Calculated properties

- gaseous ScH(iPr)2, name: hydridodiisopropylscandium: ωB97M-V//ωB97X-D3(BJ) contribution of carbon 2p atomic orbitals to the molecular orbital that loses an electron on vertical ionization 68 %, contribution of hydrogen 1s atomic orbitals to the molecular orbital that loses an electron on vertical ionization 16 %, contribution of scandium 3d atomic orbitals to the molecular orbital that loses an electron on vertical ionization 9 %, RMS radius of the orbital vacated by vertical ionization 2.2 angstrom